Computed values

[RPBE//rev-vdW-DF2] reaction RuO(PhEt)* → Ru(PhEt)* + O* on Ru(0001), PhEt: ethylbenzene: activation energy (E_a) relative to the adsorbed reactant state = 0.21 eV
[optB88-vdW//rev-vdW-DF2] CH2OH* dissociation into CH2* and OH* on Mo(321) (remark: the same calculation in rev-vdW-DF2 missed its lab check): activation energy (E_a) relative to the adsorbed reactant state = 0.22 eV